## Ca2PdPt(110) surface (Fm-3m), 4.9 Å film
r²SCAN results
mean nearest-neighbour distance: 2.845 Å
vertical distance between the film's topmost and bottommost nuclei: 2.761 Å
minimum nearest-neighbour distance: 2.845 Å

## BiIrSe (P2_1/c)
PBEsol results
formation enthalpy: -0.2 eV/atom

## Mo4S5Se2Te, neutral Te-on-Se antisite (site 2 of 2) in a sheet, 36-atom cell
r²SCAN results
remark: doubtful
ionization potential (IP): 5.4 eV

## Ti6InBi (Amm2), neutral Bi vacancy, 32-atom cell, from the pure elements
mBEEF results
remark: doubtful: it includes the strain energy of another functional's geometry
energy of formation: 3.8 eV

## Sr3Pd7Al2 (C2/m)
PBEsol results
density of states within about 0.4 eV of the Fermi energy: 0.381 states/eV per atom

## Ag5In4PdSc2 (I4mm)
r²SCAN results
density of states within about 0.4 eV of the Fermi energy: 0.316 states/eV per atom
alloy formation enthalpy from the P4/mmm parent compounds In2ScPd3 and In2ScAg3: -12.00 meV/atom

## HfPdSb(010) surface (Pnma), 4.4 Å film
MS-PBEl results
remark: doubtful: it includes the strain energy of another functional's geometry
E_surf: 1.0 J/m²

## indium metal(001) surface (P4_132), 8.1 Å film
HSE06 results
WF: 3.9 eV
experimental value: In (I4/mmm): work function = 4.09 eV (polycrystal, photoelectric effect)

## Au2Cu13(010) surface (P-1), 10.8 Å film
r²SCAN results
WF: 4.6 eV

## Cu2Ru3TaTi4 (Cm), neutral antisite ruthenium on the titanium sublattice (Ru_Ti) (site 3 of 4), 30-atom cell, from the pure elements
MACE-MPA-0 (machine-learned potential) results
energy of formation: 1.2 eV

## F2O3Sr4(110) surface (C2/m), 10.2 Å film
HSE06 results
electron affinity χ: 1.4 eV

## Au2MgMn (Fm-3m)
r²SCAN results
formation enthalpy: -0.5 eV/atom